formula & space group & system & theory & remark & volume [Å³ per atom] \\
\hline
Ta3Co2Mo4 & P-3m1, no. 164 & - & EAM (force field) & - & 15.5 \\
Ni2GaS4 & Fd-3m, no. 227 & - & r²SCAN & - & 16.4 \\
Zr3N2 & R-3c & - & r²SCAN & - & 14.5 \\
Hf2Co4MgZn & Amm2, no. 38 & - & HSE & - & 13.7 \\
Sc6Sb4SeS & C2, no. 5 & - & PET-MAD-S 1.6 (machine-learned potential) & - & 23.4 \\
CuSiF6 & P-31c, no. 163 & - & GGA-PBEsol & - & 10.6 \\
Mn3Sn2 & Pnma, no. 62 & - & HSE & doubtful & 20.8 \\
NpGa3 & P4/mmm, no. 123 & +0.75% [110] uniaxial strain & GGA-PBEsol & not the ground state & 18.5 \\
Sc3Ni2Cd & P4/mmm, no. 123 & - & r²SCAN & - & 17.6 \\
Pd3Ga & Pm-3m & - & r²SCAN & - & 14.7 \\
CoPtNi2Ag4 & I4mm, no. 107 & - & EAM (force field) & - & 14.6 \\
ordered Hf0.75Zr0.25Ru & C2/m, no. 12 & - & MACE-MPA-0 (machine-learned potential) & - & 17.2 \\
Ir2AgRu4 & Imm2, no. 44 & pressurized to 4 GPa & r²SCAN & - & 14.1 \\
Mg2Cd2ZnSe5 & R3m, no. 160 & - & MACE-MPA-0 (machine-learned potential) & - & 21.7 \\
CuSi2 & Fm-3m, no. 225 & - & GGA-PBEsol & - & 14.7 \\
RhSbS & Pmn21 & - & PET-MAD-S 1.6 (machine-learned potential) & - & 19.3 \\